| Formula | Symmetry | System | Theory | Surface energy [J m-2] |
|---|---|---|---|---|
| Fe3Ga2 | R-3m, No. 166 | (10-11) surface plane, Ga-terminated, with Fe beneath | r2SCAN | 1.60 |
| Ta3Nb5 | P4/mmm, No. 123 | (100) surface plane, terminated by a half layer of Ta2Nb2, with TaNb3 beneath | r2SCAN | 2.68 |
| B2 MnZn | - | (111) surface plane, terminated by a half layer of Mn, with Zn beneath | r2SCAN | 1.65 |
| La2FeCoSi2 | P-4m2, No. 115 | (001) surface plane, La-terminated, with Si beneath | r2SCAN | 0.38 |
| BaHfN2 | P4/nmm, No. 129 | (101) surface plane, Ba-terminated, with N beneath | r2SCAN | 1.23 |
| HfPdSb | Pnma | (001) surface, ending in Pd over Sb | r2SCAN | 1.05 |
| columbite calcium metaniobate | - | (010) surface plane, terminated by 2 O, with 2 O and 2 O beneath | r2SCAN | 0.94 |
| Ni4Sn3Sb | Pmm2, No. 25 | (010) surface plane, terminated by a half layer of SnSb, with 2 Ni beneath | r2SCAN | 1.71 |
| LaIr2Si | Cmcm, No. 63 | (100) surface plane, LaIr2Si-terminated, with LaIr2Si beneath | r2SCAN | 1.82 |
| LaNi2Si2 | I4/mmm | (101) surface, ending in half a plane of La over Ni | r2SCAN | 1.60 |
| KBi2CuS4 | Cmc21, No. 36 | (110) surface plane, S-terminated, with Bi beneath | r2SCAN | 0.33 |
| Ti3Co5B2 | P4/mbm | (110) surface, ending in half a plane of Ti over TiCo2 | r2SCAN | 2.92 |
| Ca2CrVO7 | Cm, No. 8 | (010) surface plane, Ca-terminated, with 2 O beneath | r2SCAN+U | 0.73 |
| Zr2InN | R-3m, No. 166 | (10-14) surface plane, Zr-terminated, with InN beneath | r2SCAN | 1.26 |
| ThBi | Pm-3m, No. 221 | (111) surface plane, terminated by a half layer of Bi, with Th beneath | r2SCAN+rVV10 | 1.05 |
| B82-Zr2Al | P63/mmc | (10-10) surface, ending in half a plane of Zr over ZrAl | r2SCAN | 1.95 |
| Mg2Ir5AlB2 | P4/mbm | (110) surface, ending in half a plane of Al over MgIr2 | r2SCAN | 2.21 |
| B2 YbZn | - | (111) surface plane, terminated by a half layer of Zn, with Yb beneath | r2SCAN | 1.07 |
| Ca5VO6 | C2/m, No. 12 | (10-1) surface plane, Ca5VO6-terminated, with Ca5VO6 beneath | r2SCAN+U | 0.84 |
| α-Ga4GeO8 | - | (010) surface plane, Ga4GeO8-terminated, with Ga4GeO8 beneath | r2SCAN | 1.67 |
| Ti3Sb | Pm-3n | (100) surface, ending in half a plane of Ti over Ti2Sb | r2SCAN | 1.64 |
| BaAgP3O9 | P212121 | (011) surface, ending in BaO over O | r2SCAN | 0.42 |
| MnGe2F6 | P21/c, No. 14 | (011) surface plane, terminated by a half layer of F, with Ge, a half layer of F and GeF beneath | r2SCAN+U | 0.18 |
| Al2IrO6 | P42/mnm, No. 136 | (001) surface plane, AlO2-terminated, with IrO2 beneath | r2SCAN | 2.08 |